At the SevenNet-l3i5 (machine-learned potential) level, a neutral Sc-on-In antisite defect in ScInN2 in R-3m (relative to the pure elements, supercell of 28 atoms) shows an E_form of -4.47 eV.
At the PBE+D3(BJ) level, a neutral Pt vacancy defect in Sn2PtS6 in P-3m1 (relative to the pure elements, supercell of 36 atoms) shows an E_form of 3.77 eV.
According to DFT-PBE, a neutral Au-on-Sb antisite in AuSb2 in Pa-3 (24-atom cell, Au-rich) has an E_form of 0.47 eV.
According to DFT-PBEsol, a neutral Al-on-Cu antisite defect in CoCuAl2 in P4/mmm (relative to the pure elements, supercell of 32 atoms) has an E_form of 0.93 eV.
At the DFT (LDA) level, a neutral Co-on-Si antisite defect (next to 2 Co, 2 Ni and 6 Si) in CoNi3Si8 in Pmmm (relative to the pure elements, supercell of 24 atoms) (remark: doubtful: it includes the strain energy of another functional's geometry) shows an E_form of 1.11 eV.
At the DFT-PBEsol level, a neutral Al vacancy defect (next to 10 Al, 1 Cu and 1 Ta) in TaCuAl10 in P-1 (relative to the pure elements, supercell of 36 atoms) shows an E_form of 0.64 eV.
According to MACE-MPA-0 (machine-learned potential), a neutral C vacancy defect in B1 tantalum monocarbide (32-atom simulation cell, Ta-rich chemical potentials) has an E_form of -1.05 eV.
According to PET-MAD-S 1.6+D3(BJ) (machine-learned potential), a neutral Ga vacancy defect (next to 1 Ga and 3 Se) in InGaSeTe in P3m1 (relative to the pure elements, supercell of 32 atoms) has an E_form of 2.38 eV.
At the MACE-MPA-0 (machine-learned potential) level, a neutral Ge vacancy defect in Mg2TiGeO6 in R3 (relative to the pure elements, supercell of 40 atoms) shows an E_form of 10.01 eV.
According to DFT (LDA), a neutral S vacancy defect (next to 2 Mo and 1 Ti) in TiMo2TaS8 in Pmm2 (relative to the pure elements, supercell of 24 atoms) (remark: doubtful: it includes the strain energy of another functional's geometry) has an E_form of 2.62 eV.
According to PBE+D3, a neutral Si vacancy defect (site 1 of 2) in SnSi3O8 in Cmmm (relative to the pure elements, supercell of 24 atoms) (remark: doubtful: it includes the strain energy of another functional's geometry) has an E_form of 13.13 eV.
At the PET-MAD-S 1.6 (machine-learned potential) level, a neutral N interstitial in HfTiN2 in P4/mmm (32-atom cell, from the pure elements) shows an E_form of 2.66 eV.